crystal; symmetry; system; functional; remark; result
La2Au4GaSi3; P-4m2; neutral La-on-Au antisite (site 1 of 3), 30-atom cell, from the pure elements; r²SCAN; -; defect formation energy 1.65 eV
CsPb2F5; I4/mmm; (100) surface, 4.7 Å film; HSE; doubtful: the cells may differ in a second way, such as a distortion that only some of them made, so their differences needn't come from the stated change; calculated band gap 5.80 eV
rhombohedral Sr2OsRhO6; R-3; -; OFR2; -; volume 12.2 Å³/atom
cubic TiNbV4; F-43m; neutral vanadium antisite on the Ti site, supercell of 24 atoms; r²SCAN; -; "mean outward shift of the defect site's first shell of neighbours -0.027 Å; largest shift of a host atom 0.035 Å"